First-principles data

AgScSrSe3 (Cmcm) was studied in r²SCAN+D3(BJ), where its theoretical VBM–CBM gap equals 1.27 eV.
ZnCd3S2Te2 (P3m1) (pressure: 6 GPa) was studied in HSE06 hybrid DFT, where its theoretical VBM–CBM gap equals 1.05 eV.